Calculated properties

The Al-N pair (AlZr–NO) in monoclinic zirconia (charge +1, spin 1/2, on the O site with 3 Zr at a mean 2.09 Å, about C1 symmetry, nucleus: O with 3 Zr at 2.03 to 2.19 Å, 2.84 Å from the atom with the most spin) was studied in HSE06 (remark: this charge is never the stable one), where its ¹⁷O HFC principal value A_ii (lowest in magnitude) equals -3.11 MHz, its intermediate-magnitude principal value of the ¹⁷O hyperfine tensor equals -3.22 MHz, its ¹⁷O HFC principal value A_ii (greatest in magnitude) equals -12.5 MHz and its core-polarisation term of the isotropic ¹⁷O HFCC equals 2.36 MHz. The band of the symmetric C-H stretch of CH3 bonded to C (2 modes per cell) at the reacting site after the step O-H* + GaEt3 → O-GaEt2* + C2H6 on hydroxylated m-HfO₂(-111) surface (OH coverage: 2.3 nm⁻² terminal, 2.3 nm⁻² bridging) (1.3 nm² cell) was studied in r2SCAN+rVV10 (remark: the product may have lower forms), where its average length of the stretching bonds equals 1.098 angstrom and its interatomic force constant along the bond axis, from the Cartesian Hessian equals 28.3 eV/Å². Within B2GP-PLYP-D3(BJ)//ωB97X-D3(BJ), gaseous Cr(CO)5(NCMe) (name: (acetonitrile)pentacarbonylchromium) (remark: not checked against measurements; spin-contaminated) is found to have a vertical photodetachment energy of the anion (loosely associated fragments) of 2.41 eV. Within collision-limit rate theory on ωB97M-V//ωB97X-D3(BJ), the gas-phase ligand-exchange reaction CuI + AlH(CH₃)₂ → CuH + Al(CH₃)₂I (remark: not checked against measurements; no saddle was found, and the real rate may be far lower; the pair may be trapped as a complex) is found to have a log10 k_∞ at 100 °C (upper limit, k_∞ in cm³ molecule⁻¹ s⁻¹) of -10.5, a log10 k_∞ at 200 °C (upper limit, k_∞ in cm³ molecule⁻¹ s⁻¹) of -10.4, a log10 k_∞ at 300 °C (upper limit, k_∞ in cm³ molecule⁻¹ s⁻¹) of -10.3 and a log10 k_∞ at 400 °C (upper limit, k_∞ in cm³ molecule⁻¹ s⁻¹) of -10.2. Within r2SCAN+rVV10, the band of the symmetric Hf-Cl stretch of Cl bonded to Hf (one mode per cell) at the reacting site after the step Zn-O-H* + HfCl4 → Zn-O-HfCl3* + HCl (earlier: ZnMe2 binds at O-H and loses Me as CH4, then H2O replaces the grafted group's Me with OH, releasing CH4) on α-cristobalite SiO2(101) with 4.9 single silanols per nm² (1.6 nm² cell) (remark: not checked against measurements; the product may have lower forms; less sure, as it couples to atoms that were held) is found to have an absolute IR intensity A per cell (E-field perpendicular to the surface) of 0.6 km/mol. Within r2SCAN+rVV10, the ligand transfer F* + Sn(acac)2 → acac* + SnF(acac), which hands acac to a top Hf atom (originally bonded to 6 F) on amorphous HfF4 (1.39 nm² cell) (remark: not checked against measurements; one site of one small amorphous model) is found to have an overall reaction energy, separated reactants to separated products of -1.15 eV. N migration at Cu(110) (toward the bulk) (1.8 N atoms/nm², from its most stable site on the surface to that up to 2.15 Å deep) was studied in BEEF-vdW on rescaled rev-vdW-DF2 geometries (remark: the same calculation in rev-vdW-DF2 missed its lab check), where its overall activation energy (no ZPE) equals 0.59 eV. The Si-vacancy pair (SiB–VB) in cubic boron nitride (F-43m, #216) (charge -2, atom: Si with 4 N at 1.61 to 1.74 Å, part of the defect) was studied in HSE06 ΔSCF on r2SCAN geometries (remark: such values missed their lab check; the frozen core may make Si's shifts 10 to 20% too large), where its Si 2p binding energy minus that of silicon substituting for boron in charge state +1 equals -2.42 eV. The O atom (of those within 4 Å) whose 1s level changes most at an O vacancy (charge +2) in amorphous Ga-Zn-O with Ga:Zn = 2:1 was studied in LAK with a full core hole on r2SCAN geometries (remark: such values missed their lab check; a learned potential made the glass; some sites include a lasting rearrangement of the glass), where its mean O K-edge absorption onset over 34 sites (cross-section threshold 0.25 Mb, 1 eV broadening, calibrated to the measured ZnO peak) equals 532.47 eV, its photon energy at which the O K-edge absorption cross-section rises to 0.25 Mb (lowest of 34 sites, 1 eV broadening, calibrated on the experimental ZnO peak) equals 531.45 eV, its O K-edge onset (σ = 0.25 Mb, 1 eV broadening, calibrated to expt. ZnO peak, max. of 34 sites) equals 533.12 eV, its 1σ spread in the O K-edge onset energy across 34 sites equals 0.38 eV, its mean O K-edge onset energy of the 14 sites coordinated by 2 Ga and 1 Zn (at a cross section of 0.25 Mb, 1 eV broadening, aligned to the experimental ZnO peak) equals 532.46 eV and its mean O K-edge onset energy of the 3 sites coordinated by 2 Ga and 2 Zn (at a cross section of 0.25 Mb, 1 eV broadening, aligned to the experimental ZnO peak) equals 532.82 eV. gaseous Ge(OH)(OtBu) (name: (tert-butoxo)(hydroxo)germanium) was studied in G0W0@ωB97X-D3(BJ)//ωB97X-D3(BJ), where its binding energy of occupied level 13 counted down from the HOMO, degenerate levels counted once equals 17.4 eV and its binding energy of occupied level 14 counted down from the HOMO, degenerate levels counted once equals 19.0 eV. The Zn-H pair (Zn_Si–Hᵢ) in diamond cubic silicon (Fd-3m, #227) (in its lowest form at each charge) was studied in HSE06, where its lowest eigenvalue of the elastic dipole tensor in charge state -1, with the Fermi level at the VBM (positive for lattice expansion) equals 4.6 eV, its intermediate principal double-force moment of the defect (elastic dipole, positive = expansive), charge -1, Fermi level at the top of the valence band equals 6.4 eV and its maximum eigenvalue of the elastic dipole tensor P_ij for q = -1 and E_F = E_VBM (positive = expansive) equals 7.1 eV. Within HISS, H at an interstitial site (Hᵢ) in theta-alumina (C2/m, #12) (net spin 1 μB at charge 0 and 0 μB at charge -1) (remark: one charge is never the lowest (negative U); this method missed its lab check) is found to have a (1-/0) charge transition level above the VBM of 3.89 eV and a (1-/0) charge transition level below the CBM of 3.95 eV. Within rev-vdW-DF2, the reaction W(CO)6(g) + 6 H2O(g) → W(s) + 6 CO2(g) + 6 H2(g) (remark: this method missed its lab check, putting depositions too far uphill) is found to have an electronic contribution to the reaction energy of 0.35 eV, a reaction free energy at 200 °C with each gas at 1 bar of -2.95 eV, a reaction free energy at 300 °C with each gas at 1 bar of -3.42 eV and a reaction free energy at 400 °C with each gas at 1 bar of -3.91 eV. Within PBEsol on rescaled r2SCAN geometries, the C-H interstitial pair in cubic molybdenum (Im-3m, #229) (108-site supercell, 2.05 Å apart, sharing 3 host neighbours, C beside 6 Mo, H beside 4 Mo) (remark: not checked against measurements; the interaction reaches far, so further shells and periodic images may matter) is found to have a binding energy of the complex (positive if association is favoured) of -0.285 eV. An ordered monolayer of the carboxylic acid C13H26O2 (R-COOH → RCOO* + ½ H2, R = dodecyl) on bare Al(111) was studied in rev-vdW-DF2 (remark: not checked against measurements; a thicker slab binds a little more weakly; a small difference, which magnifies errors), where its energy change per molecule added on taking the packing density from 3.63 to 4.15 per nm² (negative if energy is released) equals -2.7 eV and its energy change per molecule added on taking the packing density from 4.15 to 4.84 per nm² (negative if energy is released) equals -2.5 eV. Within r2SCAN, O on Ge's site in diamond-cubic Ge (Fd-3m) (at the measured lattice, charge -1, C2v symmetry, local vibrational mode: the highest of 2, an asymmetric Ge-O-Ge stretch) is found to have a harmonic frequency of 655 cm-1, a harmonic wavenumber for a supercell of 64 lattice sites with single-k-point sampling of 676 cm-1 and a harmonic frequency ω with the defect oxygen atom labeled as ¹⁸O instead of ¹⁶O of 621 cm-1. A C atom (in CH3; bonded to 3 H, and to Pd of the surface; one of 2 alike) of reacted InMe3 (split into CH3In (on Pd) and 2 × CH3 (on Pd)) on bare Pd(111) surface (coverage 0.95 per nm²) was studied in r2SCAN+rVV10 (remark: other products may be lower), where its C–H bond length equals 1.09 angstrom, its C–Pd bond length to the surface equals 2.03 angstrom and its perpendicular height above the outermost heavy atom of the adsorbate-free substrate equals 2.2 angstrom. Within r2SCAN, Al on Ga's site next to a vacancy of Ga in InGaZnO4 (P2/m) (with its cations ordered, net spin 1 μB at charge 0 and 0 μB at charge -1) (remark: the spin is unsure; one charge is never the lowest (negative U); such energies were too low in their lab check) is found to have a vertical optical transition energy for electron ionization at q = -1 of 1.67 eV and a vertical photoluminescence energy for hole capture at charge -1 of 0.12 eV. Within r2SCAN+rVV10, one Pb atom on free-standing monolayer 1T-HfS2 with one S vacancy in the upper face (at the transition state for passing through) (remark: the spin state depends on the k-mesh) is found to have an atomic moment of lead by Hirshfeld analysis of 0.02 μB and a net magnetic moment (spin) of 2 μB. Within r2SCAN, a Ge dangling bond (backed by two Si and one Ge) near the interface of SiO2 on relaxed Si0.5Ge0.5(001) (1.4 Å into the Si0.5Ge0.5 from interface 1, total charge 0, reaction: Ge• + H2O → Ge-OH + H) (remark: one path at one site in one model; the released atom ends up bonded, not free; more than one step, with one saddle converged; not checked against measurements) is found to have a forward reaction barrier of 1.57 eV and a reverse activation energy of 0.84 eV. cubic zirconium nitride (Fm-3m, #225) (in hydrostatic tension) was studied in r2SCAN (remark: past the first instability in r2SCAN), where its bond distance r_Zr–N (bond with the largest elongation, mean linear strain 8%) equals 2.476 angstrom, its bond distance r_Zr–N (bond with the largest elongation, mean linear strain 10%) equals 2.522 angstrom, its bond distance r_Zr–N (bond with the largest elongation, mean linear strain 12%) equals 2.568 angstrom, its bond distance r_Zr–N (bond with the largest elongation, mean linear strain 14%) equals 2.614 angstrom, its bond distance r_Zr–N (bond with the largest elongation, mean linear strain 16%) equals 2.660 angstrom and its bond distance r_Zr–N (bond with the largest elongation, mean linear strain 18%) equals 2.706 angstrom. An In atom (bonded to 5 O at 2.06 to 2.19 Å) in amorphous In-Ga-Zn oxide (In:Ga:Zn = 10:1:1) (defect-free, quenched sample 6) was studied in r2SCAN (remark: such values missed their lab check, which had only other elements; a learned potential made the glass; the sign means little, as η is near 1), where its C_Q (e²qQ/h) of ¹¹⁵In equals 130 MHz and its η (EFG) equals 0.97. Within DD-RSH-CAM, a substitutional Pt impurity at the Zn site (PtZn) in zincblende zinc selenide (F-43m, #216) is found to have a nearest-neighbour Pt–Se distance, charge state +1 of 2.46 angstrom, a Pt off-site displacement, q = +1 of 0.05 angstrom, a nearest-neighbour Pt–Se distance, charge state 0 of 2.46 angstrom, a Pt off-site displacement, q = 0 of 0.31 angstrom, a nearest-neighbour Pt–Se distance, charge state -1 of 2.48 angstrom and a Pt off-site displacement, q = -1 of 0.17 angstrom. the splitting of surface-bound SiH₃N(CH₃)₂ into surface-bound SiH₂N(CH₃)₂ and one hydrogen adatom on the Si termination of C54-TiSi₂(111) precovered with N(CH₃)₂ at an areal density of 3.7 nm⁻² (1.36 nm² cell) was studied in harmonic transition-state theory on RPBE//rev-vdW-DF2 (remark: the layer rearranges into a higher form than its reference, and a lower one may exist; any barrier to entering the layer is left out; may be too fast, as any rise to the separated fragments isn't counted), where its common logarithm of the reaction probability per surface collision from the gas phase at 300 °C, layer blocking not included equals -19.9.